First-principles data

transition-state theory with Eckart tunneling on r2SCAN-D4//ωB97X-D3(BJ) gives the homogeneous gas reaction in which IrH<sub>3</sub>F<sub>3</sub> and AlH<sub>3</sub> swap ligands to yield IrH<sub>4</sub>F<sub>2</sub> and AlH<sub>2</sub>F (remark: not checked against measurements; in ωB97M-V at 300 °C it's limited by collisions, so only an upper bound; a species has a lower, rearranged form; overstated, as the saddle lies below the reactants; the pair may be trapped as a complex; strong spin-orbit coupling is left out; a species is a high-lying quartet, not what would really form) a base-10 logarithm of the limiting high-pressure rate constant k<sub>∞</sub> in cm³ molecule⁻¹ s⁻¹ at 100 °C of -9.4, a base-10 logarithm of the limiting high-pressure rate constant k<sub>∞</sub> in cm³ molecule⁻¹ s⁻¹ at 200 °C of -9.3, a base-10 logarithm of the limiting high-pressure rate constant k<sub>∞</sub> in cm³ molecule⁻¹ s⁻¹ at 300 °C of -9.3 and a base-10 logarithm of the limiting high-pressure rate constant k<sub>∞</sub> in cm³ molecule⁻¹ s⁻¹ at 400 °C of -9.2.